Calculated properties

| Compound | Symmetry | System | Theory | Remark | Energy relative to the P3m1 ordering with 25% unlike pairs [meV/atom] |
|---|---|---|---|---|---|
| ordered Ge0.5Si0.5C | P63mc, hexagonal | - | PET-MAD-S 1.6 (machine-learned potential) | - | -3.136 |
| InAlN2 | P3m1 | P3m1 order with 12% unlike pairs | LDA (VWN) | doubtful: it includes the strain energy of another functional's geometry | 0.216 |
| GaAlN2 | P3m1 | P3m1 order with 12% unlike pairs | SCAN | doubtful: it includes the strain energy of another functional's geometry | -0.058 |
| TiSiC2 | P3m1, trigonal | P3m1 ordering, 38% unlike pairs | rev-vdW-DF2 | doubtful: it includes the strain energy of another functional's geometry | 27.25 |
| Mg3Zn5O8 | P3m1 | P3m1 order with 12% unlike pairs | rigid-ion Morse (force field) | - | 0.129 |
| ordered CdS0.5Te0.5 | P3m1, trigonal | P3m1 ordering, 38% unlike pairs | Stillinger-Weber (force field) | - | 0.096 |
| ordered Mg0.5Zn0.5O | P3m1, trigonal | P3m1 ordering, 38% unlike pairs | PBE+D3(BJ) | - | -1.992 |
| PtSSe | P-3m1, trigonal | P-3m1 ordering, 12% unlike pairs | MACE-MPA-0 (machine-learned potential) | doubtful: it includes the strain energy of another functional's geometry | 6.747 |
| ordered InTe0.5Se0.25S0.25 | P3m1, trigonal | P3m1 ordering, 12% unlike pairs | PBE+D3(BJ) | - | -0.708 |